Nb$_{2}$Mn$_{3}$Rh in P6$_{3}$/mmc
functional: DFT-PBEsol
heat of formation: -0.27 eV per atom

AuCo$_{5}$Sn$_{6}$ in P$\bar{3}$m1
functional: PET-OMat-S (machine-learned potential)
heat of formation: -0.06 eV per atom

ZnB2SiO6 in R-3
functional: DFT-PBEsol
heat of formation: -2.36 eV per atom

In$_{2}$HfCl$_{6}$ in P$\bar{3}$m1
functional: rev-vdW-DF2
heat of formation: -1.61 eV per atom

BeHgGe$_{2}$As$_{4}$ in P1
functional: SOGGA11
remark: doubtful: it includes the strain energy of another functional's geometry
heat of formation: -0.01 eV per atom

Ga$_{2}$TeS in P4/mmm
functional: DFT-PBEsol
heat of formation: -0.26 eV per atom

HfSi in F$\bar{4}$3m
functional: MS-PBEl
heat of formation: 0.61 eV per atom
experimental value: HfSi (Pnma): formation enthalpy -142 kJ/mol (298 K)

NiPd$_{4}$Se in C2/m
functional: WC
remark: doubtful: it includes the strain energy of another functional's geometry
heat of formation: 0.00 eV per atom

CoNiSn$_{6}$ in R$\bar{3}$
functional: optPBE-vdW
heat of formation: 0.01 eV per atom

MnS$_{6}$F$_{2}$ in C2/m, ferromagnetic order
functional: DFT-r2SCAN
remark: doubtful: it includes the strain energy of another functional's geometry
heat of formation: -0.77 eV per atom

Pt2Cu3Al2 in R3m
functional: PET-OMAD-S (machine-learned potential)
heat of formation: -0.23 eV per atom

BaPbHfNbO$_{6}$ in P4/nmm
functional: MACE-MPA-0 (machine-learned potential)
heat of formation: -2.79 eV per atom